DFT results

crystal & space group & method & result \\
\hline
orthorhombic Sc$_5$VRu$_6$ & Cmmm & r²SCAN & E$_{form}$ -0.6 eV/atom \\
AlSnO3 & P-31m & r²SCAN & d$_{NN}$(Al–O) 1.90 Å; d$_{NN}$(Sn–O) 1.97 Å \\